{"formula": "TlPbBi", "sg": "#187", "xc": "r2SCAN", "formation energy from the elements [eV per atom]": 0.1}
{"formula": "Cd2SiTe4", "sg": "I-4", "xc": "r2SCAN+rVV10", "formation energy from the elements [eV per atom]": -0.3}
{"formula": "Ga₄AlGeSb₄", "sg": "#82", "xc": "r2SCAN", "formation energy from the elements [eV per atom]": -0.2}
{"formula": "α-zinc thioaluminate", "xc": "HSE06", "formation energy from the elements [eV per atom]": -1.2}